Simulation summary

Crystal  Space group  System  Theory  Calculated band gap [eV]
CuGaI4  I-4  +2.25% biaxial strain in the (001) plane, other dimensions held  HSEsol  2.9